First-principles data

pair of identically oriented GaS monolayers undergoing interlayer slip from AbbA BccB to AbbA CaaC stacking, compressive normal stress of 4 GPa across the layers, letters run bottom to top, capital letters denote anions by optB86b-vdW (remark: not checked against measurements; this method probably binds layers somewhat too strongly) => sliding energy barrier 43.36 meV per unit cell, barrier height per unit area along the sliding path 3.881 meV/Å^2
pair of identically oriented GaSe monolayers undergoing interlayer slip from AbbA BccB to AbbA CaaC stacking, compressive normal stress of 1 GPa across the layers, letters run bottom to top, capital letters denote anions by optB86b-vdW (remark: not checked against measurements; sensitive to the choice of valence shells) => sliding energy barrier 23.60 meV per unit cell, barrier height per unit area along the sliding path 1.914 meV/Å^2, interlayer shear strength 441 MPa